crystal; case; functional; remark; peak cross-section of the O K-edge absorption (1st of 3 peaks) [Mb]; peak cross-section of the O K-edge absorption (2nd of 3 peaks) [Mb]; peak cross-section of the O K-edge absorption (3rd of 3 peaks) [Mb]
amorphous InGaZnO4 (cooled at 3 K/ps); O atom (neighbours Zn at 1.97 Å (which has 4 O), In at 2.08 Å (5 O), In at 2.17 Å (6 O)), defect-free, quenched sample 1, 1 eV broadening, energy scale calibrated to ZnO's measured peak; r2SCAN with a full core hole; "not checked against measurements; a learned potential made the glass"; 0.97; 0.78; 0.48